DFT results

Calculations on Li4MnW3O12 (space group P2) with r²SCAN+U yield a ΔEf of -2.28 eV atom⁻¹. With DFT-r2SCAN, we obtain for PaRh2Pt (space group P4/mmm) a ΔEf of -1.04 eV atom⁻¹.